Computed values

At the DD-RSH-CAM with spin-orbit coupling level, Be2SeS (P-42c) shows a computed excess of the least direct gap over the band gap by DD-RSH-CAM of 0.00 eV. According to r2SCAN+rVV10, the (010) facet of InAl<sub>4</sub>N<sub>5</sub> (Cmc2<sub>1</sub>) has an ionization potential of 5.5 eV. According to r2SCAN meta-GGA, ScS (P6<sub>3</sub>/mmc) has a density of 3.55 g/cm³, an energy above competing phases of 60 meV/atom, a cohesive energy of 5.55 eV/atom and a states at Fermi level of 0.54 per eV per atom. Experimentally, ScS (NaCl type, Fm-3m) has a density of 3.66 g/cm³ (298 K). At the Boltzmann equation in the hybrid HSE06 level, Mg<sub>6</sub>TiO<sub>8</sub> (Fm-3m) shows a share of the lattice thermal conductivity that is tunnelling between modes at 300 K by the Boltzmann equation in HSE06 of 6.68 %, a ratio of the best direction's lattice thermal conductivity to the worst's at 300 K by the Boltzmann equation in HSE06 of 1.00, a lattice thermal conductivity in its worst direction at 300 K by the Boltzmann equation in HSE06 of 11.57 W/(m K), a mean width of the phonons, as a share of their frequency, at 300 K by the Boltzmann equation in HSE06 of 1.60 % and a mean lattice thermal conductivity in HSE06 at 300 K of 11.6 W/(m K). According to r2SCAN meta-GGA, the (211) facet of Ba<sub>3</sub>TeO<sub>6</sub> (I4/m) has a surface energy of 0.8 J/m². At the G₀W₀@r2SCAN level, Pd<sub>2</sub>InSn (Fm-3m) shows a lifetime of electrons at 2 eV by G0W0 of 13.0 fs, an inelastic mean free path of electrons at 2 eV by G0W0 of 14.0 nm, an inelastic mean free path of electrons at 5 eV by G0W0 of 3.7 nm, a lifetime of holes at 2 eV by G0W0 of 13.7 fs and an inelastic mean free path of holes at 2 eV by G0W0 of 6.4 nm. At the r2SCAN meta-GGA level, VMn<sub>5</sub>Al<sub>2</sub>Si<sub>10</sub> (P2) shows a formation energy of -0.2 eV per atom. According to r2SCAN+rVV10, the (10-1) facet of NaAgSe<sub>2</sub> (C2/m) has a work function of 5.5 eV. According to the Bethe-Salpeter equation for an X-ray absorption spectrum (on r2SCAN's bands), Na<sub>2</sub>O<sub>2</sub> (P6<sub>3</sub>/mmc) has a cross-section at the first peak of the O K edge by the Bethe-Salpeter equation of 5.44 Mb. At the r2SCAN+U level, BeAlTiO<sub>3</sub>(BO<sub>3</sub>) (R3) (temperature: 300) shows a lattice thermal conductivity along c at 300 K by the Boltzmann equation in r2SCAN+U of 13.79 W/(m K). According to r2SCAN+rVV10, Cs2SnCl4 (I4/mmm) has a density of 3.37 g/cm³, an energy above competing phases of 32 meV/atom and a cohesive energy of 3.34 eV/atom. At the r2SCAN meta-GGA level, In<sub>2</sub>GaSiS<sub>3</sub> (P-3m1) shows a computed Kane energy of the transition across the least direct gap of 1.93 eV. According to r2SCAN+rVV10, for the best-conducting or the mean polarisation, InSnS<sub>2</sub> (P4/mmm) (remark: above a zero of ε1 at 0.76 eV that is too damped to count) has an energy of the lowest plasmon for the best-conducting or the mean polarisation of 15.39 eV. According to Boltzmann equation in PET-MAD, on a structure that the potential relaxed and DFT didn't, Ag2ZnSnS4 (I-42m) (temperature: 300) has a share of the lattice thermal conductivity that is tunnelling between modes at 300 K by the Boltzmann equation in a learned potential of 10.51 %, a share of the heat-carrying phonons' scattering that is by four-phonon collisions at 300 K by the Boltzmann equation in a learned potential of 23.1 %, a free path beyond which half of the heat is carried at 300 K by the Boltzmann equation in a learned potential of 8.2 nm, a lattice thermal conductivity along a at 300 K by the Boltzmann equation in a learned potential of 1.49 W/(m K), a lattice thermal conductivity along b at 300 K by the Boltzmann equation in a learned potential of 1.49 W/(m K) and a lattice thermal conductivity along c at 300 K by the Boltzmann equation in a learned potential of 0.99 W/(m K). According to DFT (PBEsol), Ti<sub>2</sub>NbAlC<sub>2</sub> (P6<sub>3</sub>/mmc) has a shear modulus of 124 GPa and a Young's modulus of 301 GPa. According to DD-r2SCANH with spin-orbit coupling, Cs<sub>4</sub>OF<sub>2</sub> (Cmmm) has a computed band gap of 3.9 eV. At the r2SCAN meta-GGA level, KSnSb (P6<sub>3</sub>mc) shows a density of 4.17 g/cm³, an energy above competing phases of 26 meV/atom and a cohesive energy of 2.63 eV/atom. According to HSE06 hybrid DFT, CuGaGeSiAs<sub>2</sub>P<sub>2</sub> (P1) has a computed band gap of 1.0 eV. At the r2SCAN meta-GGA level, LaGdO3 (Pna21) shows a density of 7.23 g/cm³, an energy above competing phases of 36 meV/atom and a cohesive energy of 6.96 eV/atom. According to r2SCAN+rVV10, the (111) surface of 3C-SiC (F-43m) (remark: may be polar) has a surface energy of 4.5 J/m². When SiC (hexagonal, P63mc) is measured, the mean surface energy is 3 J/m². At the r2SCAN+U level, AlTi(BO<sub>3</sub>)<sub>2</sub> (R-3) shows a largest atomic moment of 0.75 μB, a magnetisation of 0.00 T and a lead of parallel spins over the best other order of -1 meV per magnetic atom. At the r2SCAN+rVV10 level, NaB<sub>7</sub>N<sub>7</sub>(H<sub>2</sub>PO<sub>2</sub>) (P-1) shows a computed least direct gap of 4.99 eV. According to Boltzmann transport with scattering in proportion to the density of states (r2SCAN's bands fitted to HSE06's, with spin-orbit coupling), IOCl (R-3) has a Seebeck coefficient with 10²¹ electrons per cm³ at 600 K, with scattering in proportion to the density of states of -31 μV/K and a Seebeck coefficient with 10²¹ holes per cm³ at 600 K, with scattering in proportion to the density of states of 92 μV/K. At the r2SCAN+rVV10 level, NbTe3Br (C2/c) shows a net magnetic moment of 0.0 μB per atom. According to r2SCAN meta-GGA, WRhPt (Imm2) has a volume of 15 Å³ per atom. According to r2SCAN+rVV10, Hf<sub>3</sub>TeSe<sub>5</sub> (P31m) has a volume of 26 Å³ per atom. According to r2SCAN meta-GGA, Na<sub>5</sub>Ca<sub>4</sub>V<sub>4</sub>O<sub>16</sub>F (I-4) has a volume of 13 Å³ per atom. According to Boltzmann equation in r2SCAN, Cs<sub>2</sub>PbSnBi<sub>2</sub> (P2<sub>1</sub>2<sub>1</sub>2<sub>1</sub>) (temperature: 300) has a mean width of the phonons, as a share of their frequency, at 300 K by the Boltzmann equation in r2SCAN of 8.50 %. At the r2SCAN, for its lowest face level, galena (PbS) (Fm-3m) shows a surface energy of 0.25 J/m² and an ionisation energy of the face of 4.41 eV. At the Boltzmann equation in PET-MAD, on a structure that the potential relaxed and DFT didn't level, Sc<sub>25</sub>Pt<sub>4</sub>Au<sub>21</sub>Sn<sub>21</sub>Sb<sub>4</sub> (R3m) (temperature: 300) shows a share of the heat-carrying phonons' scattering that is by four-phonon collisions at 300 K by the Boltzmann equation in a learned potential of 4.3 %, a free path beyond which half of the heat is carried at 300 K by the Boltzmann equation in a learned potential of 240.8 nm, a lattice thermal conductivity along a at 300 K by the Boltzmann equation in a learned potential of 7.43 W/(m K), a lattice thermal conductivity along b at 300 K by the Boltzmann equation in a learned potential of 7.43 W/(m K) and a lattice thermal conductivity along c at 300 K by the Boltzmann equation in a learned potential of 8.92 W/(m K). According to r2SCAN meta-GGA, double perovskite Sr<sub>2</sub>AlNbO<sub>6</sub> (temperature: 300) has a lattice thermal conductivity in its best direction at 300 K by the Boltzmann equation in r2SCAN of 9.06 W/(m K), a mean lattice thermal conductivity with one isotope of each element at 300 K by the Boltzmann equation in r2SCAN of 9.11 W/(m K), a share of the heat-carrying phonons' scattering that is by four-phonon collisions at 300 K by the Boltzmann equation in r2SCAN of 17.0 %, a free path beyond which half of the heat is carried at 300 K by the Boltzmann equation in r2SCAN of 6.5 nm, a lattice thermal conductivity along a at 300 K by the Boltzmann equation in r2SCAN of 9.06 W/(m K) and a lattice thermal conductivity along b at 300 K by the Boltzmann equation in r2SCAN of 9.06 W/(m K). At the HSE06 hybrid DFT level, IrBe<sub>4</sub>Al (F-43m) shows a complexity factor of the electrons in HSE06 of 3.7, an electron mass in HSE06, in the lightest direction of 0.20 mₑ, an electron mass in HSE06, in the heaviest direction of 0.20 mₑ, a least vertical distance from the electrons' band to the next, near its edge, in HSE06 of 2.84 eV, an assured complexity factor of the electrons in HSE06 of 3.7 and an assured density-of-states mass of the electrons in HSE06 of 0.49 mₑ.